Simulation summary

formula; system; method; remark; ¹⁷O quadrupole coupling C_Q (eQV_zz/h) [MHz]
a-InGaZnO4 obtained at a quenching rate of 270 K ps⁻¹; "O atom (bonded to 1 In and 2 Ga; 2.70 Å from the defect) at an O vacancy holding one H (charge -1; as H on metal; the missing O was bonded to 2 In and 1 Ga; nearest metals In at 1.8 Å, Ga at 2.1 Å, In at 2.4 Å, In at 3.5 Å and Ga at 3.5 Å)"; LAK on r2SCAN geometries; "such values missed their lab check; a learned potential made the glass; it may ionize in a larger cell; metals trap two of the electrons, and in HSE06 such forms are almost never as stable as charge +1"; 5.88